Computed values

orthorhombic Al4CO4 (aluminum tetraoxycarbide) (Cmc2_1, no. 36), uniaxial strain ∥ [100]: +0.5% / hybrid DFT (HSE06) / calculated minimum direct energy gap 5.308 eV / median of the optical transition energies 10.88 eV / strain energy 0.208 meV atom⁻¹ / axial stress under uniaxial loading (tensile positive) 1.155 GPa
monoclinic O2 S1 Se1 Te2 (Pm, no. 6), +1% (001) biaxial strain / CAM-B3LYP / calculated minimum direct energy gap 4.898 eV / median of the optical transition energies 7.636 eV
monoclinic Pt1 S1 Se3 Sn1 (Pm, no. 6) / hybrid DFT (HSE06) / calculated minimum direct energy gap 1.405 eV
monoclinic Ge1 S1 Sn1 Te1 (Pm, no. 6) / TPSS / calculated minimum direct energy gap 0.735 eV